Simulation summary

orthorhombic Au1 K1 Rb1 Sb1 (Amm2) by HSE12 => theoretical largest energy gap near the Fermi level 1.686 eV, theoretical energy gap between occupied and unoccupied states 1.686 eV
monoclinic F8 Mg1 Y2 (C2/m), (001) face, 12.9 Å film by HISS => EA 0.90 eV
orthorhombic C8 Gd1 Ti7 (Fmmm), close pair by DFT-PBEsol => density of electronic states g(E) within roughly 0.4 eV on either side of the Fermi level 0.212 states/eV per atom, electron spin polarization in an energy window around EF 1.28 %, total spin moment ms of the cell 13.56 Bohr magnetons, largest atomic spin magnetic moment 6.740 Bohr magnetons, pair binding energy (negative = bound) -0.412 eV
InAl4P5 (I-4), (100) surface, 8.8 Å film by HISS => EA 5.01 eV
Cs2Sb (Pnma), (010) surface, 9.5 Å film by DFT-r2SCAN (remark: doubtful: the k-mesh, or the interpolation on it, may be too coarse) => valence band maximum below the vacuum level 1.63 eV
monoclinic silver(I) dichromate (Ag₂Cr₂O₇) (C2/m), vanadium-on-Cr substitution, 1 in 6 by DFT-PBEsol => theoretical largest energy gap near the Fermi level 0.736 eV, theoretical energy gap between occupied and unoccupied states 0.000 eV
orthorhombic indium bismuthide (InBi) (Cmce), neutral Bi-on-In antisite defect, 32-atom cell by DFT-r2SCAN => density of electronic states g(E) within roughly 0.4 eV on either side of the Fermi level 0.526 states/eV per atom
Ru3CuAl8 (C2/m) by DFT-PBEsol => V/N 13.8 Å³/atom
monoclinic Mo3 S5 Se5 Ta2 (Cm), 2D sheet, 2 layers by HSE06+D3(BJ) => theoretical E_gap 0.00 eV
tetragonal Al8 Eu1 Fe4 (I4/mmm), neutral Fe vacancy, 26-atom cell, from the pure elements by PET-OMat-S (machine-learned potential) => formation energy 1.80 eV
trigonal Bi4 Ge1 Te7 (P-3m1), Hg-on-Bi substitution (site 1 of 2), 1 in 12 by rev-vdW-DF2 => substitutional energy 1.08 eV
triclinic Ag1 Ir1 La2 Zn1 (P-1), neutral Ag-on-Ir antisite defect, 30-atom cell, from the pure elements by DFT-PBEsol => formation energy 1.02 eV
tetragonal Ca1 Co2 Sn2 (I4/mmm), (101) face, 7.8 Å film by DFT-r2SCAN => vacuum work function 4.06 eV
Y2Mo2O7 (I41/amd), C substituting for O (next to 4 Y), 1 in 28 by HISS => total spin moment ms of the cell 14 Bohr magnetons, largest atomic spin magnetic moment 1.266 Bohr magnetons
FrRb2TaTe4 (I-42m), (001) surface, 9.2 Å film by DFT-HSE06 => surface energy per unit area 0.11 J m⁻²
monoclinic Ba1 Cr1 Cu1 Te3 (P2₁/m), neutral Te vacancy (next to 1 Cr and 3 Cu), 24-atom cell, from the pure elements by DFT-PBEsol => formation energy 2.48 eV
hexagonal Ge1 Ta1 V1 (P-62m) by DFT-r2SCAN => V/N 15.4 Å³/atom
Sc5As4Se (Immm), (010) surface, 5.4 Å film by DFT-HSE06 => density of electronic states g(E) within roughly 0.2 eV on either side of the Fermi level 0.302 states/eV per atom
Rb2AuCuTe2, (100) film, about 8 Å thick (on the ordered crystal's own axes), with K for the outermost Rb by DFT-r2SCAN => optical absorption of the free-standing film at λ = 193 nm 7.655 %
tetragonal As2 Ga1 In5 P4 (P-4m2), neutral As vacancy, 24-atom cell by DFT-r2SCAN => mean radial shift ⟨Δr⟩ of the defect's first neighbours (negative if inward) -0.182 Å, largest displacement of a host atom 0.996 Å
α-tantalum hemicarbide (P-3m1) by r2SCAN-L => density of electronic states g(E) within roughly 0.4 eV on either side of the Fermi level 0.264 states/eV per atom
Sr2InReO6 (P21/c), (010) surface, 8.6 Å film by BLYP => magnetic moment per atom 0.20 μB/atom
Pb2Cl5F (I4mm) by DFT-PBEsol (remark: doubtful: the cell and its end members may not have kept one structure) => alloy formation enthalpy from the Fm-3m parent compounds PbF₃ and PbCl₃ -7.909 meV/atom
SnGe2SiSe8 (P2), Cl substituting for Se (next to 1 Si and 1 Sn), 1 in 16 by DFT-HSE06 => theoretical largest energy gap near the Fermi level 0.941 eV, theoretical energy gap between occupied and unoccupied states 0.941 eV, total spin moment ms of the cell 1 Bohr magnetons, largest atomic spin magnetic moment 0.219 Bohr magnetons